We ran DFT-HSE06 on In on Si's site next to Te on Si's site in diamond cubic Si (Fd-3m) (charge 0, spin 1/2, about C3v symmetry) (remark: the cell is far too small for this state) and found that its combined contribution of all indium atoms to the net spin magnetisation is 0.01 electrons, its combined contribution of all silicon atoms to the net spin magnetisation is 0.96 electrons and its combined contribution of all tellurium atoms to the net spin magnetisation is 0.02 electrons.